Calculated properties

TASK gives substitutional N on the C site near the SiO₂/4H-SiC(112̄0) interface (4H-SiC side, 2.4 Å from interface no. 1) (remark: one site in one model; the same calculation in HSE06 missed its lab check) a thermodynamic charge-state transition energy (+1/0) measured from the valence band top of 4H-SiC of 1.08 eV and a thermodynamic charge-state transition energy (0/-1) measured from the valence band top of 4H-SiC of 1.62 eV.